{"compound": "titanium vanadium oxide (Ti₅VO₁₀)", "space_group": "Amm2", "system": "(001) plane strained biaxially by +2%", "method": "CHGNet 0.3.0 (machine-learned potential)", "energy relative to the unstrained cell [meV/atom]": 4.160, "mean in-plane stress, positive in tension [GPa]": 2.943}
{"compound": "VTaSe4", "space_group": "Cmmm", "system": "-1.5% uniaxial strain along [001]", "method": "CHGNet 0.3.0 (machine-learned potential)", "energy relative to the unstrained cell [meV/atom]": 0.545, "uniaxial stress, positive in tension [GPa]": -0.435}
{"compound": "strontium hafnate", "space_group": "Imma", "system": "ε = +1% along [100], all other strain components zero", "method": "DFT-PBEsol", "energy relative to the unstrained cell [meV/atom]": 1.071, "uniaxial stress, positive in tension [GPa]": 2.893}
{"compound": "W3MoO12", "space_group": "P4mm", "system": "+1% biaxial strain in the (001) plane", "method": "DFT-PBEsol", "remark": "doubtful", "energy relative to the unstrained cell [meV/atom]": 3.718}
{"compound": "ordered Ba₁.₅Sr₀.₅ZrO₄", "space_group": "Amm2", "system": "uniaxial strain ∥ [001]: +1.5%", "method": "DFT-PBE", "energy relative to the unstrained cell [meV/atom]": 1.803, "uniaxial stress, positive in tension [GPa]": 2.167}
{"compound": "lead tin chloride (PbSnCl₄)", "system": "2D form, uniaxial strain of +1% parallel to the shortest primitive vector", "method": "DFT-PBE", "energy relative to the unstrained cell [meV/atom]": 0.204, "uniaxial stress, positive in tension [N/m]": 0.159}
{"compound": "Al2O3", "space_group": "R3m", "system": "+2.4% uniaxial strain along [0001], other dimensions held", "method": "DFT (LDA)", "energy relative to the unstrained cell [meV/atom]": 6.260, "uniaxial stress, positive in tension [GPa]": 9.341}
{"compound": "ordered InOCl₀.₅Br₀.₅", "space_group": "Pmm2", "system": "[100]–[001] shear strain: +0.75%", "method": "PBE+D3(BJ)", "energy relative to the unstrained cell [meV/atom]": 0.047, "shear stress [GPa]": 0.093}